DFT-r2SCAN predicts that the (100) face of O3Pb2Zn (space group Cmc2_1, orthorhombic) has a surface formation energy of 0.1 J/m2.

r2SCAN+rVV10 gives Au2MgSiTe4 (space group I-42m, tetragonal) an E_form of -0.2 eV/atom.